[r2SCAN+rVV10] tungsten (110) surface with an ordered (2×1) oxygen adlayer in three-fold hollows at half-monolayer coverage, reaction RuO4 → RuO3* + O*, cell footprint 1.13 nm² (remark: other bonds change too): d_TS(Ru–O) of the bond cleaved in the reaction = 2.55 Å, lower limit on the imaginary-mode wavenumber at the TS = 27 cm^-1, ZPE contribution to the energy of the transition state measured from the separated reactants = -0.02 eV
[r2SCAN+rVV10] amorphous InGaZnO₄ surface bearing 6.9 OH groups per nm², reaction Ru(dmbd)(CO)3 → Ru(dmbd)(CO)2* + CO (Ru(dmbd)(CO)3 = tricarbonyl(2,3-dimethylbutadiene)ruthenium), cell footprint 1.16 nm² (remark: one patch of a glass that a learned potential made; the slab has a lower form): Ru–O separation at the saddle point for the bond that forms = 2.63 Å, d_TS(Ru–C) of the bond cleaved in the reaction = 2.41 Å, lower limit on the imaginary-mode wavenumber at the TS = 141 cm^-1, ZPE contribution to the energy of the transition state measured from the separated reactants = -0.02 eV